First-principles data

Within SCAN, CaHgZnSi2 in I-4m2 (remark: doubtful: it includes the strain energy of another functional's geometry) is found to have a formation energy per atom of -0.20 eV per atom. Within DFT-PBEsol, Pr2CoCrO6 in R-3 is found to have a formation energy per atom of -2.51 eV per atom.